DFT results

We ran DD-PBE0 on the O-site F dopant in low-density a-InGaZnO₄ (5.53 g/cc) (at an O site originally bonded to In at 2.13 Å, In at 2.16 Å, In at 2.22 Å, In at 2.34 Å) (remark: a learned potential made the glass; not checked against measurements; one site in one model) and found that its ΔE_rxn of O vacancy filling (½F₂ reference, charge 0 → +1, E_F = E_C, negative when favored) is -3.67 eV and its ΔE_rxn of O vacancy filling (½F₂ reference, charge +2 → +1, E_F = E_C, negative when favored) is -5.83 eV. We ran HISS on substitutional Cl at the O site in a-InGaZnO with In:Ga:Zn = 2:1:2 (at an O site originally bonded to Ga at 1.80 Å, Zn at 1.96 Å, In at 2.10 Å) (remark: a learned potential made the glass; not checked against measurements; one site in one model) and found that its ΔE_rxn of O vacancy filling (½Cl₂ reference, charge 0 → +1, E_F = E_C, negative when favored) is -1.22 eV and its ΔE_rxn of O vacancy filling (½Cl₂ reference, charge +2 → +1, E_F = E_C, negative when favored) is -2.58 eV.